{"formula": "CdFO2Sb", "sg": "P21/m, #11", "case": "ε_[010] = +2%, uniaxial", "xc": "rev-vdW-DF2", "CBM effective mass [m0]": 1.39}